First-principles data

Task: estimate the r2SCAN+rVV10 result for orthorhombic K4Nb2OS10 in Pca2_1.
Answer: hole mass (along b) 2.9 m_e, hole mass (along c) 7.8 m_e and hole mass (along a) 33 m_e

Task: estimate the DFT (r2SCAN) result for trigonal BaSrZn2O2Se2 in P3m1.
Answer: hole mass (in the ab plane) 0.78 m_e and hole mass (along c) 3.2 m_e

Q: What does DFT (r2SCAN) give for orthorhombic K2BeS2 in Ibam?
A: The hole mass (along c) is 0.96 m_e, the hole mass (along b) is 3.1 m_e and the hole mass (along a) is 12 m_e.

Q: What does r2SCAN+U give for AgCoF5 in C2/m?
A: The hole mass (at 2° from c) is 1.9 m_e, the hole mass (along b) is 2.2 m_e and the hole mass (at 2° from the normal to the bc plane) is 3.4 m_e.